Computed values

Crystal  System  Theory  Remark  77Se isotropic hyperfine interaction at the main spin-bearing atom, charge state +1 [MHz]
N dangling bond (backed by two Si) with Se in place of the N near the interface of SiO2 on Si3N4  4.4 Å into the amorphous Si3N4 from interface 1  hybrid DFT (HSE06)  one site in one model; this method missed its lab check  80.6
W vacancy (V_W) close to the interface between h-BN and the underlying monolayer WSe2  3.2 Å into the monolayer WSe2 from interface 2, at a site bonded to 6 Se  HSE06+D3(BJ)  one site in one model; this method missed its lab check  26.0